Simulation summary

LiYCu2P2 (P-3m1), r2SCAN structure by PBEsol + Boltzmann transport with a constant relaxation time (remark: the same calculation in r2SCAN missed its lab check on Hall coefficients for a constant mean free path) -> ordinary R<sub>H</sub> at 295 K (H ∥ a, low-field limit, negative if electron-like) -22.7 ×10⁻¹⁰ m³/C, initial slope dρ_H/dB of the ordinary Hall resistivity at 295 K for B ∥ c (negative if electron-like) 2.50 ×10⁻¹⁰ m³/C, 295 K ordinary Hall coeff. (low field, avg. over directions, − for electrons, + for holes) -14.3 ×10⁻¹⁰ m³/C
a-In-Ga-O (cation ratio In:Ga = 3:1), Ga atom (neighbours O at 1.86, 1.89 and 1.89 Å; H at 1.53 Å; nearest metal In at 3.00 Å; 1.53 Å from the defect) at an O vacancy holding two H (charge 0; as two H on metals; the missing O was bonded to 1 In and 2 Ga; nearest metals Ga at 1.8 Å, In at 2.2 Å, Ga at 2.5 Å, Ga at 2.9 Å and Ga at 3.5 Å) by HSE06 ΔSCF on r²SCAN geometries (remark: not checked against measurements; a learned potential made the glass) -> Ga 2p BE shift vs. mean Ga BE of the defect-free film -0.78 eV
H_i in a-In-Ga-Zn-O (In:Ga:Zn = 1:3:6), S3 (154-atom structural model) by r2SCAN meta-GGA (remark: a learned potential made the glass; not checked against measurements; the RPA puts such levels lower in energy) -> (+1/-1) CTL below the CBM (minimum-energy site for each charge, hydridic H only at -1) -0.76 eV, energy of the conduction band minimum relative to the (+1/-1) transition level, between each charge state's most favourable site -0.76 eV
reaction Ru(CO)<sub>5</sub>* → Ru(CO)<sub>4</sub>* + CO* on Ru/Si-terminated CsCl-type RuSi(110) by rev-vdW-DF2 (remark: this method puts whole depositions too far uphill) -> reaction energy for separately adsorbed reactants and products -1.64 eV
monoclinic ZrO<sub>2</sub>, v<sub>Zr</sub> defect, charge -3, spin 1/2, about C1 symmetry, nucleus: Zr with 7 O at 1.92 to 2.32 Å, 2.12 Å from the atom with the most spin by DD-PBE0 on HSE06 geometries (remark: this charge is never the stable one) -> e²qQ/h (⁹¹Zr) -32.2 MHz, integrated spin magnetization in the atom's Voronoi volume -0.013 electrons
4H-SiC, In<sub>C</sub> defect, 4H polytype, hexagonal carbon site, q = +2, 3 unpaired spins, without phonon-carrier scattering, orientation-averaged by r²SCAN + T-matrix and Boltzmann transport (remark: this method missed its lab check on dopants that give free carriers; the defect's scattering is probably a little low; leaves out scattering by the defect's spin or reorientation; rough, as it's largely extrapolated to long waves) -> lattice part of the thermal conductivity at 300 K with 1 × 10²¹ defects per cm³ 42.6 W m-1 K-1
SiCl on Si-terminated tetragonal MoSi<sub>2</sub>(112) at an initial Si adatom coverage of 4.8 × 10¹⁴ cm⁻², periodic surface cell of 1.24 square nanometres by r²SCAN+rVV10//rev-vdW-DF2 (remark: the same calculation in rev-vdW-DF2 missed its lab check on clean surfaces; the surface itself rearranges) -> shift in adsorption energy vs. the clean surface (positive if weaker) -0.55 eV
Si(001)-(2×1):Cl, neutral As atom on Si's site, 2.36 nm² simulation cell by HSE06-D3(BJ)//r²SCAN+rVV10 (remark: r2SCAN+rVV10 missed its lab check; its electronic state is in doubt) -> E(top layer) − E(layer 9) 0.80 eV, segregation energy from the ninth to the second atomic layer, negative if favourable -0.10 eV, energy change on moving the atom from the ninth to the third layer, between dimer rows 0.11 eV, energy change on moving the atom from the ninth to the third layer, beneath a dimer row -0.13 eV, E(layer 4, between dimer rows) − E(layer 9) 0.06 eV, fourth-layer segregation energy under a dimer row, referenced to the ninth layer, negative if favourable -0.05 eV
a-InGaZnO (In:Ga:Zn = 3:1:2), In atom (neighbours O at 2.10, 2.10, 2.10, 2.13 and 2.24 Å; nearest metal Zn at 3.10 Å; 4.71 Å from the defect) at an O vacancy (charge +1; the missing O was bonded to 2 In and 1 Ga; nearest metals Ga at 1.7 Å, In at 2.1 Å, In at 2.4 Å, Ga at 3.4 Å and Zn at 3.5 Å) by r2SCAN meta-GGA (remark: not checked against measurements; a learned potential made the glass; this method's Ga and In couplings were 30 to 70% too small in two measured radicals; the isotropic part lacks core polarization; this form is never the stable one in HSE06) -> a<sub>iso</sub>(¹¹⁵In) 119 MHz, principal value of A(¹¹⁵In) with the smallest magnitude 114 MHz, ¹¹⁵In hyperfine coupling tensor principal component (intermediate in magnitude) 114 MHz, ¹¹⁵In hyperfine interaction along the principal axis of strongest coupling 128 MHz
surface reaction CO(ad) → C(ad) + O(ad) on Mo(110) with coadsorbed carbon at 8.9 atoms/nm², periodic surface cell of 1.12 square nanometres by harmonic transition-state theory on optB88-vdW//rev-vdW-DF2 (remark: the same calculation in rev-vdW-DF2 missed its lab check on clean surfaces' barriers; the layer has a lower arrangement that the search missed; the surface itself rearranges; the layer rearranges into a higher form than its reference, and a lower one may exist; may include a further rebuilding of the surface; any barrier to entering the layer is left out) -> decadic logarithm of the reactive sticking coefficient at 300 °C in the absence of blocking by the layer 0.0
Cu (Fm-3m, #225), foreign Mo atom on the (111) crystal face, vicinal (332) face without reconstruction, 11.7 Å terraces separated by close-packed B ledges (triangular microfacets), one Mo solute per 7.6 Å of ledge, replacing an outermost-layer Cu atom at the centre of the terrace by RPBE on rescaled PBEsol geometries (remark: relaxed with another moment than this method's) -> magnetic moment on the Mo atom 1.7 Bohr magnetons
gas-phase dissociation Rh(iPr-amd)(CO) → Rh(iPr-amd) + CO, iPr-amd: N,N'-diisopropylacetamidinato by ωB97M-V//ωB97X-D3(BJ) (remark: not checked against measurements; far from the other functionals; a ground state's spin is unsure; spin-contaminated) -> BDE at 0 K 2.14 eV
Au (Fm-3m, #225), freestanding 0.47-nm-diameter nanowire oriented along the [111] direction, temperature 300 K, axial current flow, 7 atoms in the 1D unit cell by PBEsol on rescaled r²SCAN geometries (remark: not checked against measurements) -> ballistic conductance at -0.2 eV relative to the Fermi level 1.78 G₀, ballistic conductance at -0.1 eV relative to the Fermi level 1.99 G₀, ballistic conductance at +0.1 eV relative to the Fermi level 0.982 G₀, ballistic conductance at +0.2 eV relative to the Fermi level 0.217 G₀
oxidative addition Co(CO)<sub>2</sub>(NO)(g) + CH<sub>3</sub>CH<sub>2</sub>I(g) → Co(C<sub>2</sub>H<sub>5</sub>)I(CO)<sub>2</sub>(NO)(g) by r²SCAN-D4//ωB97X-D3(BJ) (remark: the same calculation in ωB97M-V missed its lab check on transition metals' reaction enthalpies; spin-contaminated; the path may end in a higher isomer of the product) -> H(products) − H(reactants) at 298 K -80.0 kJ/mol
a-InGaZnO<sub>4</sub> at a low density of 5.24 g/cm³, O atom (neighbours Ga at 1.86 Å (which has 4 O), Zn at 1.95 Å (4 O), In at 2.11 Å (5 O)), undefected host, quenched structure no. 1, broadening width 1 eV, energies corrected to reproduce the experimental peak in ZnO by r²SCAN with a full core hole (remark: such values missed their lab check; a learned potential made the glass) -> leading-edge position of the O K-edge XAS at σ<sub>abs</sub> = 0.25 Mb 531.71 eV, centre of gravity of the oxygen K-edge X-ray absorption spectrum over 528–548 eV 538.47 eV, O K-edge XAS peak position (1st of 3 peaks) 534.0 eV, energy of the 2nd of 3 maxima in the oxygen K-edge X-ray absorption spectrum 536.0 eV, oxygen K-edge NEXAFS peak position (3rd peak out of 3) 544.9 eV
Cu<sub>2</sub>O(100) surface bearing 5.6 bridging OH groups per nm², representing the native oxide of copper, reaction C3H9Si* + H2O → C3H10OSi + H* at a full inhibitor layer of (dimethylamino)trimethylsilane (bound by SiMe3(NMe2) + H* → SiC3H9* + C2H7N; 2.8 per nm²), 10 Pa gas pressure, 1.43 nm² cell by transition-state theory on rev-vdW-DF2//r²SCAN+rVV10 (remark: r2SCAN+rVV10 missed its lab check on layers' densities and losses; with estimated vibrations) -> log10(k/s⁻¹) from the adsorbed state at 250 °C 2.9
the gas-phase reaction Mo(O)HF2 → MoOF + HF by ωB97M-V (remark: not checked against measurements; the saddle lies below the separated products; the products need a change of spin) -> one-step activation enthalpy at 298 K 221.8 kJ/mol, ΔG‡ (298 K, 1 bar), one step 220 kJ/mol, ΔG‡ (500 K, 1 bar), one step 219 kJ/mol, ΔG‡ (700 K, 1 bar), one step 218 kJ/mol, single-step entropy of activation, ΔS‡, at 298 K and 1 bar 7 J/(mol K)
a-InGaZnO (In:Ga:Zn = 1:1:4), O atom (bonded to 4 Zn; 3.15 Å from the defect) at an O vacancy holding two H (charge +2; as one H on metal and a hydroxyl; the missing O was bonded to 1 Ga and 2 Zn; nearest metals Ga at 1.8 Å, Zn at 1.9 Å, Zn at 2.9 Å, Ga at 3.3 Å and Zn at 3.4 Å) by HSE06 on r²SCAN geometries (remark: such values missed their lab check; a learned potential made the glass) -> ¹⁷O C_Q 1.64 MHz
Mo-doped polar orthorhombic (Pca2_1) HfO<sub>2</sub> with Mo on 6.25% of the cation sites and compensating vacancies on 3.12% of the cation sites, relaxed lattice parameters and positions (zero stress), one Hf<sub>29</sub>Mo<sub>2</sub>O<sub>64</sub> SQS, no configurational averaging by DFT (PBEsol) (remark: not checked against measurements) -> B<sub>VRH</sub> 186 GPa, shear modulus (Voigt–Reuss–Hill average) 100 GPa
a-Ga-Zn-O (cation ratio Ga:Zn = 5:1), Ga atom (neighbours O at 1.92, 1.94, 1.96, 2.01 and 2.02 Å; nearest metal Ga at 3.00 Å; 3.81 Å from the defect) at an O vacancy (charge +1; the missing O was bonded to 2 Ga and 1 Zn; nearest metals Ga at 1.6 Å, Ga at 1.7 Å, Zn at 2.2 Å, Ga at 2.9 Å and Ga at 3.2 Å) by HSE06 on r²SCAN geometries (remark: a learned potential made the glass; this form is never the stable one in HSE06) -> s-like net spin within the atom's PAW radius 0.003 electrons, l = 1 projected spin population in the atom's PAW augmentation sphere 0.003 electrons, spin-up minus spin-down d occupation in the atom's PAW sphere 0.001 electrons
an isolated pair of neutral Cu and Kr atoms, lowest electronic state found, relative to the separate atoms by scalar-relativistic LDA (remark: not checked against measurements) -> interatomic potential at 0.25 Å 10589.0 eV, interatomic potential at 0.3 Å 6951.1 eV, interatomic potential at 0.35 Å 4595.4 eV, interatomic potential at 0.4 Å 3177.4 eV, interatomic potential at 0.45 Å 2282.2 eV, interatomic potential at 0.5 Å 1663.5 eV
the reaction CoH(PF3)4* + H* → Co(PF3)4* + H2* on Si-terminated CoSi2(111) by harmonic transition-state theory on RPBE//rev-vdW-DF2 (remark: the surface itself rearranges; probably too high; only an estimate, as no saddle converged) -> log10(k<sub>rev</sub>/s⁻¹) at 300 °C, per site at unit coverages 13.1
NiSi(010)/TaN(111)/NiSi(010) sandwich with MnP-type NiSi and 7 atomic planes of Ta-terminated rock-salt TaN, written from the bottom layer up, lattice-matched with 3:10:3 surface cells, strains up to 2.3%, close-packed rows misoriented by 7° at the lower interface and 7° at the upper by r²SCAN + Landauer transport (remark: this method missed its lab check on sharp joins of pure metals; an idealized interface; a lower structure may exist) -> Sharvin-corrected specific resistance 3.49 fΩ m², average electron reflection coefficient 65.8 %, Landauer conductance per unit area 0.1887 ×10¹⁵ S/m²
a-In-Ga-O (cation ratio In:Ga = 1:2), Ga atom (bonded to 4 O; 3.56 Å from the defect) at interstitial H (charge +1; as a hydroxyl; nearest metals Ga at 2.5 Å, Ga at 2.5 Å, Ga at 2.7 Å, Ga at 3.3 Å and Ga at 3.5 Å) by r2SCAN meta-GGA (remark: such values missed their lab check; a learned potential made the glass) -> quadrupole interaction constant C_Q of the ⁷¹Ga nucleus -11.3 MHz, quadrupolar asymmetry 0.41
[SnCl<sub>6</sub>]2- in aqueous media, octahedral, spin multiplicity 1 by ωB97M-V/SMD//B3LYP-D4 with no outer waters -> WBO(Sn–Cl) 0.57
Ni<sub>4</sub>YB (P6/mmm, #191) by DFT (PBEsol) (remark: not checked against measurements) -> total Fermi surface area, summed over both spins 19.9 Å⁻², Fermi velocity averaged over the Fermi surface 4.16 ×10⁵ m/s, density of states at the Fermi level 0.379 states/(eV atom)
α-quartz SiO<sub>2</sub> (P3<sub>2</sub>21, #154), (C<sub>O</sub>–Mg<sub>Si</sub>) defect complex, charge -1, spin 1/2, about C1 symmetry, nucleus: C with 1 O at 1.40 Å, 1 Si at 1.79 Å and 1 Mg at 2.06 Å, part of the defect and with the most spin by DD-PBE0 on HSE06 geometries -> isotropic ¹³C hyperfine coupling constant 98.8 MHz, dipolar ¹³C hyperfine coupling constant T (A∥ = a<sub>iso</sub> + 2T) 69.4 MHz, integrated spin magnetization in the atom's Voronoi volume 0.772 electrons
ion-pair production in the gas phase (e + NFBr<sub>2</sub> → NFBr⁺ + Br⁻ + e) by ωB97M-V//ωB97X-D3(BJ) (remark: not checked against measurements) -> E<sub>th</sub> (thermochemical, 0 K) 8.22 eV
AlN, P<sub>Al</sub> defect, charge +1, spin 1/2, about Cs symmetry, nucleus: Al with 4 N at 1.88 to 1.90 Å, 5.18 Å from the atom with the most spin, mean of 2 alike by HSE06 hybrid DFT (remark: this charge is never the stable one; the isotropic part lacks core polarization) -> ²⁷Al isotropic hyperfine coupling constant 12.6 MHz, axial hyperfine coupling constant b of ²⁷Al with A∥ = a + 2b 0.55 MHz
surface reaction Ti(NH<sub>3</sub>)F<sub>4</sub>_ads → Ti(NH<sub>3</sub>)F<sub>3</sub>_ads + F_ads on TiN(100), N/Ti termination by optB88-vdW//rev-vdW-DF2 (remark: this method puts whole depositions too far uphill) -> reaction energy for separately adsorbed reactants and products 1.08 eV
MoOCl4 adsorbed on Si(100)-(2×1), with one H on each dimer atom, coverage 0.85 per nm², intact by r²SCAN+rVV10 (remark: partly dissociated, with a bond stretched by over 18%; at best metastable, as a reacted form is lower in r2SCAN+rVV10; a bond of the surface opens) -> adsorbate net charge from Bader analysis -1.65 e, vacuum level shift upon adsorption 1.03 eV, magnitude of the net Hirshfeld spin moment on the adsorbate 1.97 Bohr magnetons
atomic N adsorbed on hydroxylated β-Ga2O3(010), with 5.8 terminal OH and 5.8 bridging OH per nm², coverage 0.73 per nm², reacted: NOH (with OH from the surface, on Ga) by rev-vdW-DF2//r²SCAN+rVV10 (remark: not checked against measurements; other products may be lower) -> E<sub>ads</sub> for reactive adsorption from the gas phase (negative if exothermic) -2.12 eV